{"compound": "chalcopyrite MgSiAs2", "system": "+2.25% shear strain between [100] and [001]", "method": "PBEsol+D3(BJ)", "E_onset (α = 10 μm⁻¹) [eV]": 2.224, "power reflection coefficient at 589 nm [%]": 38.91, "refractive index at 589 nm": 4.305, "extinction coefficient k at 589 nm": 0.208, "refractive index at 193 nm": 1.346, "extinction coefficient k at 193 nm": 2.557}
{"compound": "BaPb5 intermetallic", "space_group": "P6/mmm", "method": "DFT (PBEsol)", "E_f [eV/atom]": -0.28}
{"compound": "α-MnMoO4-type VCrO4", "method": "PBEsol+DMFT", "long-time d-shell moment in the paramagnet (maximum over sites) [μB]": 2.872, "largest equal-time local magnetic moment of any d shell [μB]": 3.033}
{"compound": "ScMnPt2 intermetallic", "space_group": "P4/mmm", "method": "DFT (PBEsol)", "DOS near E_F (about ±0.2 eV) [states/eV per atom]": 0.423, "average electron speed at the Fermi level [10⁵ m/s]": 4.154, "spin polarisation of the electronic states near the Fermi level [%]": -86.19, "G_VRH [GPa]": 84.26, "polycrystalline Young's modulus (Hill) [GPa]": 218.9, "c11 [GPa]": 255.6}
{"compound": "wolframite-type MgWO4", "space_group": "P2/c", "system": "-1.5% uniaxial strain along [010], other dimensions held", "method": "SCAN", "remark": "doubtful", "harmonic average of the effective mass of holes over crystal directions [m_0]": 3.847}
{"compound": "InSbSe2", "space_group": "R-3m", "method": "DFT-LDA", "E_f [eV/atom]": -0.30}
{"compound": "Si2CGe", "space_group": "Cm", "system": "-1.5% biaxial strain in the (001) plane", "method": "r2SCAN meta-GGA", "lattice parameter a [Å]": 12.77, "b [Å]": 3.401, "lattice constant c [Å]": 8.519, "crystallographic density D_x [g/cm3]": 3.946, "mean nearest-neighbor separation [Å]": 2.049, "minimum distance from Si to its nearest neighbors [Å]": 1.873}
{"compound": "Ta2Co3Ir intermetallic", "space_group": "R-3m", "method": "SCAN", "magnetic moment per atom [Bohr magnetons per atom]": 0.72}
{"compound": "alpha-WCl6", "method": "r2SCAN+D3(BJ)", "remark": "doubtful", "effective mass of electrons [m_0]": 1.12}
{"compound": "C16H48Ge4In2P2", "space_group": "P-1", "method": "GW (G0W0 from PBE)", "calculated energy gap [eV]": 5.60}
{"compound": "MgGa3 intermetallic", "space_group": "Pm-3m", "method": "r2SCAN meta-GGA", "lowest q = 0 optical phonon frequency ν_opt (minus sign if imaginary) [1/cm]": 100.1}
{"compound": "Ru2CoNiAl4", "space_group": "P4/mmm", "method": "HSE06 hybrid DFT", "DOS near E_F (about ±0.2 eV) [states/eV per atom]": 0.250}
{"compound": "Rh3Ni2Cu intermetallic", "space_group": "P3m1", "method": "PET-OMat-S (machine-learned potential)", "V/N [A^3/atom]": 12.9}
{"compound": "CuY4SeS2", "space_group": "P2/m", "method": "TM", "V/N [A^3/atom]": 21.9}
{"compound": "HfNbPtS6 (hafnium niobium platinum sulfide)", "space_group": "P3m1", "system": "+2% uniaxial strain along [11-20]", "method": "rev-vdW-DF2", "power reflection coefficient at 589 nm [%]": 43.00, "refractive index at 589 nm": 4.034, "extinction coefficient k at 589 nm": 1.723, "refractive index at 193 nm": 2.042, "extinction coefficient k at 193 nm": 1.671}
{"compound": "Cu3HgZn intermetallic", "space_group": "C2/c", "method": "DFT (PBEsol)", "remark": "without LO-TO splitting", "highest Γ-point phonon frequency [1/cm]": 212}